Computed values

[DFT-HSE06] Zn5Se4Te (space group R3m): E_form = -0.8 eV/atom
[DFT (LDA)] HfWSi (space group Fmmm, #69) (remark: doubtful: it includes the strain energy of another functional's geometry): E_form = -0.5 eV/atom
[AM05] RhCu₂Al₂ (space group P3m1, #156): E_form = -0.3 eV/atom
[r2SCAN+D3(BJ)] Ca2LaTaO6 (space group C2/m) (remark: doubtful: it includes the strain energy of another functional's geometry): E_form = -3.4 eV/atom
[PET-MAD-S 1.6 (machine-learned potential)] TiMoTe₄ (space group P-6m2, #187) (remark: doubtful: it includes the strain energy of another functional's geometry): E_form = -0.5 eV/atom
[AM05] CdSn₃Te₄ (space group P4/mmm, #123): E_form = -0.3 eV/atom
[RPA@r2SCAN] AgAlS2 (space group P3m1): E_form = -1.0 eV/atom
[DFT (LDA)] AlTe (space group I4/mcm, #140): E_form = -0.2 eV/atom
[vdW-DF-cx] Cs2Au2Te5Se (space group C2) (remark: doubtful: it includes the strain energy of another functional's geometry): E_form = -0.4 eV/atom
[DFT-PBEsol] AgNO₃ (space group R3c, #161): E_form = -0.3 eV/atom [measured: AgNO3 (Pbca): formation enthalpy -123.1 kJ/mol (298 K)]
[SevenNet-l3i5 (machine-learned potential)] HgHfO₃ (space group R-3c, #167): E_form = -2.2 eV/atom
[optB86b-vdW] CaNiGa₆ (space group P4/mmm, #123) (remark: doubtful: it includes the strain energy of another functional's geometry): E_form = -0.4 eV/atom
[vdW-DF] Mg3CuAg2 (space group P4/mmm): E_form = -0.2 eV/atom
[DFT-r2SCAN] Ti₂AlN MAX phase: E_form = -1.3 eV/atom
[DFT-r2SCAN] MgGa₂Se₄ (space group I-4, #82): E_form = -0.9 eV/atom
[DFT-HSE06] ZrSn₂Se₆ (space group C2/m, #12) (remark: doubtful: it includes the strain energy of another functional's geometry): E_form = -0.7 eV/atom
[PET-MAD-S 1.6 (machine-learned potential)] fluorite-type BaF₂, starting from the C2/m structure: E_form = -4.2 eV/atom [measured: formation enthalpy -1200 kJ/mol, or -4.146 eV/atom (298 K)]
[PET-MAD-S 1.6+D3(BJ) (machine-learned potential)] Li₃TlI₄ (space group Cmmm, #65): E_form = -1.4 eV/atom
[DFT (LDA)] In₃GaSb₄ (space group P-4m2, #115): E_form = -0.1 eV/atom
[mBEEF] YPt₂In (space group Fm-3m, #225): E_form = -1.0 eV/atom
[RPA@r2SCAN] CaGeSeO₆ (space group P312, #149): E_form = -1.8 eV/atom
[PET-OMat-S (machine-learned potential)] TaNiSi₄ (space group R-3m, #166): E_form = -0.2 eV/atom
[DFT (LDA)] Heusler Co₂FeSn: E_form = 0.0 eV/atom
[DFT-HSE06] CsNa₂BiF₆ (space group R3, #146): E_form = -2.7 eV/atom
[r2SCAN+D3(BJ)] KB₂TaO₆ (space group R-3, #148) (remark: doubtful: it includes the strain energy of another functional's geometry): E_form = -2.8 eV/atom
[r2SCAN+SOC] Li₃CuCl₄ (space group R3m, #160): E_form = -1.7 eV/atom
[AM05] Sr₂AuAl (space group R3m, #160): E_form = -0.4 eV/atom
[r2SCAN+SOC] BaRh₃Ga₂ (space group P6/mmm, #191): E_form = -0.7 eV/atom
[SevenNet-l3i5 (machine-learned potential)] CsRbLi₂Te₂ (space group P4mm, #99): E_form = -1.1 eV/atom
[LAK] CaMgLaGa (space group F-43m, #216): E_form = -0.4 eV/atom
[r2SCAN+rVV10] Ta₂Ru₃In (space group P4/mmm, #123): E_form = -0.4 eV/atom
[DFT-r2SCAN] LaAuAl (space group C2/m, #12): E_form = -0.7 eV/atom